DFT results

We ran r²SCAN with HSE06 band edges on a nitrogen antisite on the sulfur site (N_S) in Ca(SCN)2 (calcium thiocyanate) in C2/c and found that its transition level above valence band (+1/0) is 0.51 eV, its transition level below conduction band (+1/0) is 4.08 eV, its transition level above valence band (0/-1) is 1.40 eV and its transition level below conduction band (0/-1) is 3.19 eV.

When the Al2 As4 Ca3(110) surface in C2/c (As termination above Al, from the bulk band edges) is calculated with HSE06 hybrid DFT, the ionization potential is 4.12 eV.

We ran HSE06 hybrid DFT on a phosphorus vacancy defect (Vac_P) in Al1 In3 P4 in P-43m (remark: further charges may be stable) and found that its transition level above valence band (+3/+1) is 0.33 eV, its transition level below conduction band (+3/+1) is 1.67 eV, its transition level above valence band (+1/-1) is 1.31 eV and its transition level below conduction band (+1/-1) is 0.69 eV.

When the Mn1 Ru6 Si5(100) surface in Cmmm (Mn1 Ru6 Si5 termination above Mn1 Ru6 Si5) is calculated with r2SCAN meta-GGA, the surface energy is 1.92 J/m².

When a gallium self-interstitial (Ga_i) in ZnGa2Se4 (zinc selenogallate) in P-42m is calculated with r²SCAN with HSE06 band edges (remark: further charges may be stable), the transition level above valence band (+3/+1) is 1.46 eV and the transition level below conduction band (+3/+1) is 0.71 eV.

When the aluminum–oxygen complex (Al_Si–O_i) in 4H-carborundum in P63mc is calculated with HSE06 hybrid DFT, the binding energy (positive if they attract) (Fermi level at the valence band's top) is 1.40 eV, the binding energy (positive if they attract) (Fermi level at mid-gap) is 0.19 eV, the binding energy (positive if they attract) (Fermi level at the conduction band's bottom) is -0.69 eV and the binding energy (positive if they attract) (between neutral defects) is 1.46 eV.

When P vacancy in Ag2P3 in C2/m (site 8j at 0.17 0.38 0.68) is calculated with HSE06 hybrid DFT, the transition level above valence band (+1/-1) is 0.70 eV and the transition level below conduction band (+1/-1) is 0.32 eV.

We ran r²SCAN+rVV10 on MgAl2Se2S2 in R-3m and found that its exfoliation energy is 14.7 meV/Å², its exfoliation energy is 26 meV/atom, its layer ionisation energy is 5.85 eV and its layer electron affinity is 2.93 eV.

We ran r²SCAN+rVV10 with HSE06 band edges on an indium antisite on the germanium site (In_Ge) in Ag1 Ge1 In1 Te4 in I-4 (growth conditions giving the lowest defect formation energy) and found that its formation energy with Fermi level in mid gap is 0.22 eV.

We ran HSE06 hybrid DFT on the aluminum–gallium complex (Al_Si–Ga_Si) in elemental silicon-I and found that its binding energy (positive if they attract) (Fermi level at the valence band's top) is 0.76 eV, its binding energy (positive if they attract) (Fermi level at mid-gap) is -0.29 eV, its binding energy (positive if they attract) (Fermi level at the conduction band's bottom) is -0.67 eV and its binding energy (positive if they attract) (between neutral defects) is 0.76 eV.

When the arsenic–vacancy complex (As_Si–Vac_Si) in zinc-blende SiGe (long-range-ordered alloy) is calculated with HSE06 hybrid DFT (remark: As_Si–v_Si(-3) can rearrange into a lower defect), the binding energy (positive if they attract) (As_Si(+1) + v_Si(-3) + e⁻ → As_Si–v_Si(-3)) is 1.15 eV.

When an arsenic vacancy defect (Vac_As) in Al1 As3 Sr3 in Cmce (16g site at (0.16, 0.2, 0.62), under growth conditions most favorable to the defect) is calculated with r²SCAN+rVV10 with HSE06 band edges (remark: further charges may be stable), the formation energy with Fermi level at valence band top (charge +3) is -0.21 eV, the formation energy with Fermi level at valence band top (charge +2) is -0.18 eV and the formation energy with Fermi level at valence band top (charge +1) is 0.31 eV.